DFT results

When cubic Sn2LaNaO6 in Fm-3m (under 7.5 GPa) is calculated with mBJ (remark: doubtful), the harmonic average of the effective mass of holes over crystal directions is 1.450 mₑ.

We ran GLLB-SC on tetragonal Ti2InRbO6 in I-42m (under 4 GPa) and found that its harmonic average of the effective mass of holes over crystal directions is 1.563 mₑ.

When trigonal Zn3S2Se in P3m1 (+3% equibiaxial strain in (0001)) is calculated with GGA-PBEsol, the harmonic average of the effective mass of holes over crystal directions is 0.363 mₑ, the strain energy is 15.13 meV/atom and the ⟨σ_∥⟩ (tension positive) is 4.101 GPa.

We ran GGA-PBEsol on tetragonal GeSi4C5 in I-4 and found that its harmonic average of the effective mass of holes over crystal directions is 0.468 mₑ, its shear modulus (VRH average) is 179.0 GPa, its VRH-averaged elastic modulus E is 420.1 GPa, its elastic stiffness coefficient c11 is 416.6 GPa and its elastic stiffness coefficient c12 is 93.53 GPa.